Simulation summary

Compound, Case, Method, Remark, Result
thermal ALD of CoSi on the cobalt/silicon-terminated (100) face of CoSi with (TMEDA)CoCl2 in the first half-cycle and SiH2I2 in the second, "doses: 10 Pa for 2 s then 100 Pa for 10 s, with 5 s purges, tmeda: tetramethylethylenediamine", a mean-field microkinetic model on rev-vdW-DF2 (worse than guessing on published processes), "this model missed its lab check; growth from the precursor alone may be false; the precursor already loosens a ligand as it lands; the model has no sink for the precursor's carbon, so any that stays limits growth; some by-products' volatility is assumed; whether it grows is reversed if a metal atom can join or leave the film with one halogen; by-products leave only because the model's crowding weakens their binding; self-limited growth, off the film's composition; the amount may depend on the film's assumed reach", net Co gain per ALD cycle at a substrate temperature of 300 °C 16 atoms/nm²; net Si gain per ALD cycle at a substrate temperature of 300 °C 31 atoms/nm²
"thermal atomic layer deposition of Co on Co(0001) from CoCl2 and CH3OH, with CoCl2 dosed first", "doses: 10 Pa for 2 s then 100 Pa for 10 s, with 5 s purges", a mean-field microkinetic model on r²SCAN+rVV10//rev-vdW-DF2 (worse than guessing on published processes), "this model missed its lab check; growth may be false or begin too cold, as the functionals may put it too far downhill; no growth of Co, with solid CoCl2 favoured; that may be false, as this functional puts deposition too far uphill", net Co gain per ALD cycle at a substrate temperature of 100 °C 0.00 atoms/nm²; net Co gain per ALD cycle at a substrate temperature of 200 °C 0.00 atoms/nm²
"thermal ALD of CoSi2 on Si-terminated CoSi2(111) from Co(iPr-amd)2, then Si2Cl6, then H2", "doses: 10 Pa for 2 s then 100 Pa for 10 s then 100 Pa for 10 s, with 5 s purges, iPr-amd: N,N'-diisopropylacetamidinate", a mean-field microkinetic model on optB88-vdW//rev-vdW-DF2 (worse than guessing on published processes), "this model missed its lab check; growth from the precursor alone may be false; the precursor already loosens a ligand as it lands; the model has no sink for the precursor's carbon, so any that stays limits growth; saturation is unsure, as dense layers rebuild the surface; self-limited growth, off the film's composition, with solid Si3N4 favoured; growth that counts as self-limited may still rise with the dose", net Co gain per ALD cycle at a substrate temperature of 400 °C 13 atoms/nm²; net Si gain per ALD cycle at a substrate temperature of 400 °C 0.54 atoms/nm²